Calculated properties

Mo3Al (Pm-3n, No. 223), Pt diffusing by the vacancy mechanism, on Mo's site, paired with a vacancy of Mo / r2SCAN / local magnetic moment on Pt in the transition state 0 μ_B / relaxation volume ΔV_rel at the transition state -0.3 Å3 / minimum Pt-Mo distance at the transition state 2.57 Å / minimum Pt-Al distance at the transition state 2.59 Å